DFT results

Calculations on Nd3Ni13B2 (P6/mmm) with r2SCAN yield a unit cell dimension a of 4.992 Å and a cell parameter along the c axis of 10.827 Å. As measured, it has a = 5.026, c = 10.959 Å (298 K).